Calculated properties

According to DFT (r2SCAN), Cu4Au5Al in P4/m, No. 83 has a calculated E_gap of 0.0 eV. According to hybrid DFT (HSE06), Pb5Cu2Se6 in R-3m, No. 166 has a total magnetic moment per atom of 0.0 μB per atom. According to DFT (r2SCAN), the (110) surface of Li2GeP2 in I-42d has an E_surf of 0.6 J m-2. According to DFT (PBEsol), a Zr2BeSi2As2(112) slab in P-4m2, No. 115 has a work function φ of 4.4 eV. At the phonons at Γ and the response to a field (r2SCAN+rVV10) level, Hg3W4Mo2Se12 in C2/m, No. 12 (temperature: 600, bands: hse06, carriers: electrons, doping: 19) shows an ε_s (AMSET input) of 13.9 and a ħω_po of 23 meV. At the r2SCAN+rVV10 level, HgAsP in P4_322, No. 95 shows a total magnetic moment per atom of 0.0 μB per atom. According to DFT (r2SCAN), Cu14GaGe in Amm2, No. 38 has a cell volume per atom of 12 Å³ per atom. At the DFT (r2SCAN) level, Cs4Zn6Ga3AlSnBi12 in R3m, No. 160 (without spin polarization) shows a cell volume per atom of 32 Å³ per atom. At the the bands' velocities (r2SCAN, with PBEsol's spin-orbit correction) level, LaInBiSb in P2_1/m, No. 11 (spin-orbit: if heavy) shows an unscreened plasma frequency (r2SCAN, spin-orbit corrected where applicable) of 3.34 eV. According to r2SCAN+rVV10, AgMgBe2AlTe5 in C2, No. 5 has a cell volume per atom of 27 Å³ per atom. At the DFT (r2SCAN) level, β-Si3N4 shows a calculated density of 3.20 g/cm3, a signed distance to the hull of all other phases (positive above) of -500 meV per atom and a cohesive energy (E_coh) of 6.02 eV atom⁻¹. Experimentally, Si3N4 (P63/m) has a density of 3.19 g/cm³ (β, hexagonal, theoretical density). Experimentally, Si3N4 (hexagonal) has a cohesive energy of 5.93 eV per atom (atomization energy from thermochemical data at 298 K). According to DFT (r2SCAN), Sc2GeS5 in Imm2 (temperature: 300) has a largest eigenvalue of κ_lat (r2SCAN, phonon BTE, T = 300 K) of 12.31 W/(m K), a κ_L (avg., isotopically pure, 300 K, r2SCAN-BTE) of 7.26 W/(m K), a four-phonon (4ph) share of scattering among the phonons responsible for heat transport at 300 K from the Peierls–Boltzmann equation in r2SCAN of 10.1 %, a Λ_50 at 300 K (phonon BTE, r2SCAN) of 33.7 nm, a κ_lat along the a axis at 300 K from the phonon Boltzmann equation in r2SCAN of 12.31 W/(m K) and a lattice contribution to the thermal conductivity along b at 300 K (Boltzmann transport, r2SCAN meta-GGA) of 4.20 W/(m K). According to DFT (r2SCAN), a Fe3Rh(100) slab in Fm-3m, No. 225 has an E_surf of 2.6 J m-2. According to DFT (r2SCAN), ordered CdTe0.75Se0.25 in P-43m, No. 215 has a high-frequency dielectric constant ε_∞ (r2SCAN) of 7.32. According to DFT (PBEsol), ScMgRuAu in F-43m has a modulus of rigidity (G) of 41 GPa and an E of 112 GPa. According to r2SCAN+rVV10, MoSiP2S in P3m1, No. 156 has a formation energy per atom of -0.5 eV atom⁻¹. According to DFT (r2SCAN), a ScZr4Os5(10-17) slab in R-3m, No. 166 has a work function φ of 4.0 eV. According to PBE0, AcZrNbO6 in P2/m, No. 10 has a total magnetic moment per atom of 0.0 μB per atom. According to DFT (r2SCAN), the (110) surface of MgPd2Ag in I4/mmm has a work function φ of 4.2 eV. At the DFT (r2SCAN) level, Co9S8 in Fm-3m (remark: the magnetic order is undecided) shows a total magnetic moment per atom of 0.0 μB per atom. According to HSE06, on the structure from r2SCAN, Na6Cu3ZrTi2O12 in C2/m has an ε_∞ of 3.92. At the DFT (r2SCAN) level, a D019 Ni3Sn(21-30) slab (without spin polarization) shows a work function φ of 4.3 eV. According to derived from AMSET without the carriers' screening of phonons (r2SCAN's bands fitted to HSE06's, with spin-orbit coupling), and from the phonons' Boltzmann equation (r2SCAN+rVV10), Cs2KBi in P6_3/mmc, No. 194 (temperature: 300) has a figure of merit zT at 600 K and optimal hole doping, with κ_l scaled from its 300 K value of 0.37. At the DFT (r2SCAN) level, In2Sn2Te3 in R-3m shows a square root of the Fermi-surface average of v_F² of 4.79 10⁵ m/s, a plasma frequency for light polarized along a of 1.19 eV, a plasma frequency along the b axis of 1.19 eV and a c-axis plasma energy ħω_p of 1.14 eV.